Simulation summary

Compound; Space group; System; Theory; Calculated widest band gap in the vicinity of the Fermi level [eV]; Calculated occupied-unoccupied gap [eV]; experiment
tin sulfide (SnS2); R-3m; Lu_Sn (site 1 of 2), 1 of 12 replaced; r2SCAN+rVV10; 1.322; 0.000; undoped SnS2 (2H): band gap 2.18 eV